{"formula": "ScZr₂Sb (scandium zirconium antimonide)", "sg": "P4₂/mmc, #131", "xc": "r²SCAN+rVV10", "density [g/cm³]": 6.59, "energy above competing phases [meV/atom]": 142, "cohesive energy [eV/atom]": 5.24, "states at Fermi level [per eV per atom]": 0.95}
{"formula": "In₁₈Mo₂ReO₃₆ (indium molybdenum rhenium oxide)", "sg": "P3̄, #147", "xc": "r²SCAN", "density [g/cm³]": 7.15, "energy above competing phases [meV/atom]": 35, "cohesive energy [eV/atom]": 4.73}
{"formula": "aluminum antimonide", "sg": "F4̄3m, #216", "observed": "density = 4218 kg/m³, or 4.218 g/cm³ (298 K), cohesive energy = 160 kcal/mol, or 3.47 eV per atom", "xc": "r²SCAN+rVV10", "density [g/cm³]": 4.23, "cohesive energy [eV/atom]": 3.51}
{"formula": "Ti₅WC₆ (titanium tungsten carbide)", "sg": "C2/m, #12", "xc": "r²SCAN", "density [g/cm³]": 6.77, "energy above competing phases [meV/atom]": -8, "cohesive energy [eV/atom]": 7.29, "states at Fermi level [per eV per atom]": 0.28}
{"formula": "GaAlAsP", "sg": "I212121", "xc": "r²SCAN", "density [g/cm³]": 3.90, "energy above competing phases [meV/atom]": 19, "cohesive energy [eV/atom]": 3.75}
{"formula": "HgCd2Te2S", "sg": "Imm2", "xc": "r²SCAN+rVV10", "density [g/cm³]": 6.31, "cohesive energy [eV/atom]": 2.33}
{"formula": "Cu₃In intermetallic", "sg": "P6₃/mmc, #194", "xc": "r²SCAN", "density [g/cm³]": 9.16, "energy above competing phases [meV/atom]": 21, "cohesive energy [eV/atom]": 3.53, "states at Fermi level [per eV per atom]": 0.32}
{"formula": "PbLa₂Te₄ (lead lanthanum telluride)", "sg": "I4̄2d, #122", "xc": "r²SCAN", "density [g/cm³]": 7.07, "energy above competing phases [meV/atom]": 41, "cohesive energy [eV/atom]": 4.27}
{"formula": "NiPtF6", "sg": "R-3", "observed": "density = 6.35 g/cm³ (LiSbF6 type, powder)", "xc": "r²SCAN+rVV10", "density [g/cm³]": 6.62, "energy above competing phases [meV/atom]": -88, "cohesive energy [eV/atom]": 3.90}
{"formula": "silver tetracyanoaurate", "sg": "P2/c, #13", "xc": "r²SCAN", "density [g/cm³]": 3.46, "energy above competing phases [meV/atom]": 586, "cohesive energy [eV/atom]": 5.03}
{"formula": "Ca6Si2O", "sg": "P21/c", "xc": "r²SCAN", "density [g/cm³]": 2.32, "energy above competing phases [meV/atom]": 67, "cohesive energy [eV/atom]": 3.77}
{"formula": "Mn2Pt5Al", "sg": "P4/mmm", "xc": "r²SCAN", "density [g/cm³]": 15.66, "energy above competing phases [meV/atom]": 36, "cohesive energy [eV/atom]": 5.53, "states at Fermi level [per eV per atom]": 0.45}
{"formula": "Sr₂CoN₂ (strontium cobalt nitride)", "sg": "I4/mmm, #139", "xc": "r²SCAN", "density [g/cm³]": 4.70, "energy above competing phases [meV/atom]": -3, "cohesive energy [eV/atom]": 4.26}
{"formula": "Y₁₅WAu₁₆ intermetallic", "sg": "Fm3̄m, #225", "case": "ISPIN = 1", "xc": "r²SCAN", "density [g/cm³]": 10.72, "cohesive energy [eV/atom]": 4.66, "states at Fermi level [per eV per atom]": 0.59}
{"formula": "Ra₂SrOsO₆ (radium strontium osmium oxide)", "sg": "Fm3̄m, #225", "xc": "r²SCAN", "density [g/cm³]": 8.48, "energy above competing phases [meV/atom]": -68, "cohesive energy [eV/atom]": 5.39, "states at Fermi level [per eV per atom]": 0.55}
{"formula": "Pd2SnAs", "sg": "P21/c", "xc": "r²SCAN", "density [g/cm³]": 9.17, "energy above competing phases [meV/atom]": 47, "cohesive energy [eV/atom]": 3.99, "states at Fermi level [per eV per atom]": 0.39}
{"formula": "Cs2(OH)Cl", "sg": "P21/m", "xc": "r²SCAN+rVV10", "density [g/cm³]": 3.87, "energy above competing phases [meV/atom]": 22, "cohesive energy [eV/atom]": 3.40}
{"formula": "Ti4V7MoO28", "sg": "R3", "xc": "r²SCAN", "density [g/cm³]": 2.86, "energy above competing phases [meV/atom]": 15, "cohesive energy [eV/atom]": 6.12, "states at Fermi level [per eV per atom]": 0.19}
{"formula": "Hf4O", "sg": "Pm-3m", "case": "no spin", "xc": "r²SCAN", "density [g/cm³]": 13.35, "cohesive energy [eV/atom]": 6.77, "states at Fermi level [per eV per atom]": 0.616}
{"formula": "Ag₂InGaS₄ (silver indium gallium sulfide)", "sg": "I4̄, #82", "xc": "r²SCAN", "density [g/cm³]": 4.76, "energy above competing phases [meV/atom]": 0, "cohesive energy [eV/atom]": 3.44}
{"formula": "CaLaPd intermetallic", "sg": "Cmcm, #63", "xc": "r²SCAN+rVV10", "density [g/cm³]": 5.07, "energy above competing phases [meV/atom]": 20, "cohesive energy [eV/atom]": 4.16, "states at Fermi level [per eV per atom]": 0.84}
{"formula": "W2B", "sg": "I4/mcm", "observed": "density = 17.14 g/cm³ (γ, tetragonal)", "xc": "r²SCAN", "density [g/cm³]": 17.11, "energy above competing phases [meV/atom]": -16, "cohesive energy [eV/atom]": 7.64, "states at Fermi level [per eV per atom]": 0.54}
{"formula": "ZrVW", "sg": "Imma", "xc": "r²SCAN+rVV10", "density [g/cm³]": 10.42, "energy above competing phases [meV/atom]": 12, "cohesive energy [eV/atom]": 6.50, "states at Fermi level [per eV per atom]": 1.16}
{"formula": "NbIr₅ intermetallic", "sg": "Cmmm, #65", "xc": "r²SCAN", "density [g/cm³]": 19.90, "energy above competing phases [meV/atom]": 40, "cohesive energy [eV/atom]": 7.43, "states at Fermi level [per eV per atom]": 0.57}